Compound & Symmetry & Case & Functional & Remark & Result \\
\hline
α-quartz germanium dioxide & P3$_{1}$21 & substitutional N impurity at the O site paired with a substitutional N impurity at the O site, charge +1, spin 1/2, about C1 symmetry, nucleus: Ge with 3 O at 1.72 to 1.74 Å and 1 N at 1.95 Å, 1.95 Å from the atom with the most spin & HSE06 & the isotropic part lacks core polarization & ⁷³Ge hyperfine principal value A$_{1}$ (ordered by increasing magnitude) 9.00 MHz; intermediate-magnitude principal value of the ⁷³Ge hyperfine tensor 9.27 MHz; largest-magnitude principal value of the ⁷³Ge hyperfine tensor 10.5 MHz \\
monoclinic (P21/c) ZrO2 with Ca on 6.25% of the cation sites and Mo on 6.25% of the cation sites & - & stress-free, one quasi-random Zr28Ca2Mo2O64 cell & HSE06 & not checked against measurements & computed E$_{gap}$ (counting any defect levels) 3.35 eV \\
α-cristobalite SiO$_{2}$(101) with 2.4 trimethylsilyl ether groups/nm² and 2.4 OH/nm² & - & one impact of a neutral 25 eV Ar atom, incident along the normal, on a line that passes 1.79 Å from H 0.4 Å above the top and 1.19 Å from H 0.1 Å below the top, slab at 0 K, depths below the host's highest atom, negative above it & r2SCAN molecular dynamics & the total energy wasn't well conserved; one trajectory, not a mean & lattice kinetic energy of the slab at time 38.1 fs 2.24 eV; lattice kinetic energy of the slab at time 44.5 fs 2.35 eV; lattice kinetic energy of the slab at time 61.5 fs 6.47 eV; lattice kinetic energy of the slab at time 83.7 fs 8.27 eV; lattice kinetic energy of the slab at time 158.7 fs 6.45 eV; lattice kinetic energy of the slab at time 259.2 fs 7.02 eV \\
amorphous In-Ga-Zn-O (In:Ga:Zn = 1:3:6) & - & Ga atom (bonded to 4 O; 3.85 Å from the defect) at an O vacancy (charge +2; the missing O was bonded to 4 Zn; nearest metals Zn at 2.4 Å, Zn at 2.8 Å, Zn at 3.0 Å, Zn at 3.1 Å and Ga at 3.6 Å) & HSE06 on r2SCAN geometries & such values missed their lab check; a learned potential made the glass; includes a lasting rearrangement of the glass & C_Q (e²qQ/h) of ⁷¹Ga 26.8 MHz \\
wz-GaN:Zn,Ti with 16.7% Zn and 16.7% Ti as percentages of all cation sites & - & film orientation (0001), biaxial strain +2%, one Ga$_{32}$Zn$_{8}$Ti$_{8}$N$_{48}$ SQS, switching path: uniform, via layered hexagonal & PBEsol & the same calculation in r2SCAN+rVV10 missed its lab check; real films switch at far lower fields & intrinsic E$_{c}$ from the steepest slope of the path (forward) 23.5 MV/cm; backward intrinsic coercive field (maximum-slope estimate from the switching path) 23.2 MV/cm \\
diffusion of lithium in bulk rhodium & - & - & PBEsol & the same calculation in r2SCAN missed its lab check & energy of substitutional Li above the most favourable Li configuration there 0.00 eV; energy of the Li_Rh–v_Rh pair above the most favourable Li configuration there 2.03 eV; E(Li interstitial or interstitialcy) − E(most stable Li state there) 3.23 eV \\
Ge/Ru(0001) (single adatom, 1 ML H in fcc hollows) & - & - & r2SCAN+rVV10 & - & d$_{min}$(adatom–H) at the saddle point of the lowest-energy hopping path 2.09 Å; h$_{TS}$ of the easiest hop (zero at the clean surface's outermost atom) 1.05 Å; Bader charge at the transition state for the most favourable hop 0.40 e; unsigned Hirshfeld spin moment of the adatom in the transition state for the easiest hop 0.00 μB \\
freestanding (110)-oriented rutile TiO$_{2}$ (P42/mnm) film 6 cation layers thick & - & 2×1 cell, bare, doped with 1 N for O and 1 F for O per 38 Å² cell, dopants in the middle layers & r2SCAN+rVV10 & not checked against measurements & shortest interatomic distance between F and N 3.94 Å; average change in the vectors between bonded atoms far from any dopant 0.01 Å \\
Si(100)-(2×1), with one F on each dimer atom & - & surface Si atom (bonded to F and 3 Si, and to N of the adsorbate; 1.2 Å below the adsorbate-free surface's top heavy atom) beside intact adsorbed Ti(NMe2)4, coverage 0.85 per nm² & r2SCAN on r2SCAN+rVV10 geometries & partly dissociated, with a bond stretched by over 18%; at best metastable, as a reacted form is lower & net Bader charge of the silicon atom in the ground state 1.28 e; atoms-in-molecules (AIM) charge on Si with the core vacancy present and its charge counted 0.17 e \\
(001)-oriented polar orthorhombic Hf$_{0.5}$Zr$_{0.5}$O$_{2}$ (space group Pca2_1) between short-circuited titanium-terminated TiN(111) electrodes & - & 8 cation planes thick, ordered alloy, rock-salt TiN strained to fit the film, abrupt single-domain model, polarization counted from cubic fluorite, with 1/2 O removed and 1/2 N added for each outermost cation at its top interface, polarized toward the top interface & PBEsol on r2SCAN+rVV10 geometries & not checked against measurements; the film became distorted at an interface; the reference film became distorted at an interface & electron barrier shift ΔΦ$_{e}$ at the upper interface (nonstoichiometric minus stoichiometric) 0.11 eV \\
bare (110)-oriented tantalum surface & - & surface Ta atom (bonded to H and 10 Ta, and to C and Al of the adsorbate; 0.1 Å above the adsorbate-free surface's top heavy atom) beside reacted AlMe3 (split into C2H5Al (on Ta), H (on Ta) and CH3 (on Ta)), 0.81 nm⁻² coverage & r2SCAN ΔSCF on r2SCAN+rVV10 geometries & its lab check passed, but had no case like this; other products may be lower & Ta 4f7/2 binding energy (referenced to the Fermi level, calibrated to one measured line) 22.27 eV; Ta 4f7/2 BE shift from the substrate signal 0.70 eV; Ta 4f7/2 XPS shift due to initial-state effects, measured from the substrate's own peak 0.78 eV; final-state contribution to the Ta 4f7/2 core-level shift relative to the substrate peak -0.08 eV \\
β-Ga2O3 & C2/m & Ag on Ga's site, charge 0, spin 1, on the Ga site with 6 O at a mean 2.00 Å, about Cs symmetry, nucleus: O with 2 Ga at 1.83 to 1.93 Å and 1 Ag at 2.11 Å, 2.11 Å from the atom with the most spin, mean of 2 alike & PBEsol on HSE06 geometries & - & isotropic ¹⁷O HFCC -27.6 MHz; axial component of the ¹⁷O hyperfine tensor, (A∥ − A$_{iso}$)/2 -17.5 MHz; oxygen-17 quadrupole coupling constant (QCC) 5.83 MHz; atomic spin population (Voronoi partitioning) 0.218 electrons \\
gas-phase reaction Mo(MeCp)(CO)(NO) + Si(OH)(OSiH3)3 → MoH(OSi(OSiH3)3)(MeCp)(CO)(NO) & - & second reactant: a molecular model of a lone silanol; surface modeled: silica & transition-state theory with Eckart tunneling on ωB97M-V//ωB97X-D3(BJ) & not checked against measurements; overstated, as the saddle lies below the reactants & log10(k$_{∞}$/cm³ molecule⁻¹ s⁻¹) at 100 °C -14.1; log10(k$_{∞}$/cm³ molecule⁻¹ s⁻¹) at 200 °C -14.9; log10(k$_{∞}$/cm³ molecule⁻¹ s⁻¹) at 300 °C -15.4; log10(k$_{∞}$/cm³ molecule⁻¹ s⁻¹) at 400 °C -15.7 \\
an O vacancy in amorphous In-Sc oxide (In:Sc = 5:1) & - & mean over sites & HISS & a learned potential made the glass; not checked against measurements & lowest single-hop migration barrier of the vacancy in charge state +2 0.65 eV \\
bare (111)-oriented gold surface & - & ordered monolayer of the phosphonic acid C10H6F17O3P (R-PO(OH)2 → RPO3* + H2, R = 1H,1H,2H,2H-perfluorodecyl), surface density 2.75 molecules per nm², 1 in each cell & rev-vdW-DF2 & this kind of calculation missed its lab check; without the herringbone reconstruction & monolayer thickness (top atom of the uncoated surface to top atom of the molecules, excluding H) 13.0 Å \\
N vacancy close to the GaN(1-100)/SiO$_{2}$ interface & - & 6.2 Å into the GaN from interface 1, total charge +2, reaction: H in the N vacancy → the vacancy + H on a nearby anion & HISS & one path at one site in one model; a higher saddle may be missing; not checked against measurements & E$_{a}$ (forward) 2.51 eV; backward barrier 1.19 eV \\
HfO2 & Pca21 & Fe on Hf's site & HSE06 & this charge state isn't settled & Fe–O nearest-neighbour bond length for charge +4 1.78 Å; off-center displacement of Fe (charge state +4) 0.50 Å; Fe–O nearest-neighbour bond length for charge 0 1.80 Å; off-center displacement of Fe (charge state 0) 0.30 Å; Fe–O nearest-neighbour bond length for charge -1 1.93 Å; off-center displacement of Fe (charge state -1) 0.18 Å \\
amorphous In-Ga-Zn-O (In:Ga:Zn = 2:3:1) & - & O atom (neighbours Ga at 1.79 Å (which has 4 O), In at 2.01 Å (5 O), Zn at 2.03 Å (5 O); 2.15 Å from the defect) at an O vacancy holding one H (charge +1; as H on metal; the missing O was bonded to 2 In and 2 Ga; nearest metals In at 2.1 Å, Ga at 2.2 Å, Ga at 2.4 Å, In at 2.5 Å and Zn at 2.9 Å) & r2SCAN ΔSCF & not checked against measurements; a learned potential made the glass; without the cell's charged background, about 0.2 eV higher per unit of positive charge & oxygen 1s core-level binding energy minus its mean value in the film without defects -0.44 eV \\
germanium-I & - & substitutional B paired with substitutional N, net magnetization 0 μB (q = 0), 1 μB (q = -1) & HSE06 & the pair isn't bound at some charges; such energies were too low in their lab check & photon energy of vertical emission on electron capture at charge 0, if radiative 0.13 eV; vertical optical ionization energy, electron to the conduction band, initial charge state -1 0.27 eV; E$_{em}$^vert (h⁺ capture, initial q = -1) 0.52 eV; vertical photoionisation energy for hole release from charge state 0 0.66 eV \\
monoclinic (P21/c) Hf0.5Zr0.5O2 with Ce on 12.5% of the cation sites & - & clamped to the polar phase's (001) plane at +2% biaxial strain, in its own lowest orientation, one quasi-random Hf14Zr14Ce4O64 cell & HSE06 on r2SCAN+rVV10 geometries & not checked against measurements & relative energy with respect to the ferroelectric Pca2_1 film -75.2 meV per formula unit \\
O_i near the Al$_{2}$O$_{3}$/GaAs(001) interface with Ga termination & - & 1.4 Å into the amorphous Al2O3 from interface 2, the lower cation-terminated (001) face of GaAs against Al2O3, bonded to 1 Al + 1 O at charge 0, bonded to 1 Al + 1 Ga at charge -2 & HISS & one site in one model; shallow levels aren't counted & defect charge q stable over the whole GaAs bandgap -2 e \\
TiN(111) capped by a complete O layer occupying the sites the next N layer would take, one O in three bearing H & - & gain peak (mostly the symmetric C-H stretch of CH3 bonded to Si) in the infrared difference spectrum (after less before, reacting groups only, field normal to the surface, 20 cm-1 line width) of the step O-H* + SiMe3(NMe2) → O-SiMe3* + HNMe2, 0.9 nm² surface cell & r2SCAN+rVV10 & not checked against measurements; an idealized termination; the product may have lower forms & IR band strength gained per cell, quoted for a single line with the same peak height 27 km/mol \\
amorphous gallium zinc oxide with an atomic Ga:Zn ratio of 2:1 & - & Ga atom (bonded to 4 O; 2.43 Å from the defect) at interstitial H (charge -1; as a hydroxyl; nearest metals Zn at 2.4 Å, Ga at 2.4 Å, Ga at 2.4 Å, Zn at 2.5 Å and Ga at 2.6 Å) & HSE06 on r2SCAN geometries & such values missed their lab check; a learned potential made the glass; metals trap two of the electrons; includes a lasting rearrangement of the glass & C_Q (e²qQ/h) of ⁷¹Ga 12.8 MHz \\
restructured bare (0001) surface of β-Si$_{3}$N$_{4}$ following adsorption of 5.3 chlorine atoms per square nanometer & - & reaction HCl(g) → Cl(surface) + 1/2 H2(g), 1.50 nm² supercell & r2SCAN+rVV10 & not checked against measurements; a rebuilt layer, which a real surface needn't reach; its edge-sharing tetrahedra may be unusually reactive & ΔE$_{r}$ averaged over coverage from 0 to this value -1.47 eV \\